Simulation summary

Q: What does GGA-PBE give for Li2ZnSn (F-43m)?
A: The density is 4.74 g/cm3, the ΔE vs. competing phases is -14 meV/atom, the energy of cohesion is 2.20 eV/atom and the density of states at the Fermi level is 0.08 per eV per atom.

Q: What does r2SCAN+rVV10 give for NaMgAs (P4/nmm)?
A: The density is 2.99 g/cm3, the ΔE vs. competing phases is -96 meV/atom and the energy of cohesion is 2.79 eV/atom.

Task: estimate the r²SCAN result for the La-Zr-Zn compound LaZrZn7 (No. 166).
Answer: density 7.32 g/cm3, ΔE vs. competing phases 7 meV/atom, energy of cohesion 2.56 eV/atom and density of states at the Fermi level 0.40 per eV per atom

Q: What does r²SCAN give for the Os-Al compound Os2Al3 (No. 139) (spin-restricted)?
A: The density is 11.21 g/cm3, the energy of cohesion is 5.96 eV/atom and the density of states at the Fermi level is 0.29 per eV per atom.

Task: estimate the r2SCAN+U result for K2LiCoF6 (potassium lithium cobalt fluoride) (No. 12).
Answer: density 3.30 g/cm3 and ΔE vs. competing phases 14 meV/atom

Task: estimate the r²SCAN result for the Y-Pt-Be compound YPt2Be2 (No. 70).
Answer: density 10.25 g/cm3, energy of cohesion 5.54 eV/atom and density of states at the Fermi level 0.356 per eV per atom

Task: estimate the r²SCAN result for the Th-Co-Ga compound ThCoGa (No. 189) (spin-restricted).
Answer: density 10.77 g/cm3, energy of cohesion 4.95 eV/atom and density of states at the Fermi level 0.662 per eV per atom

Q: What does r2SCAN+U give for LiCrO2 (lithium chromium oxide) (No. 156)?
A: The density is 4.00 g/cm3 and the ΔE vs. competing phases is 44 meV/atom.

Q: What does GGA-PBE give for La2SbO2 (Cmce)?
A: The density is 6.05 g/cm3, the ΔE vs. competing phases is -82 meV/atom and the energy of cohesion is 6.19 eV/atom.

Task: estimate the GGA-PBE result for NdAlO2S (Pmmn).
Answer: density 4.67 g/cm3 and ΔE vs. competing phases 164 meV/atom

Q: What does GGA-PBEsol give for Fe2Rb6Ge5As7 (No. 160)?
A: The density is 4.75 g/cm3 and the density of states at the Fermi level is 0.17 per eV per atom.

Task: estimate the r2SCAN+rVV10 result for Ca2YI6 (calcium yttrium iodide) (No. 10).
Answer: density 4.37 g/cm3, ΔE vs. competing phases 33 meV/atom, energy of cohesion 3.64 eV/atom and density of states at the Fermi level 0.00 per eV per atom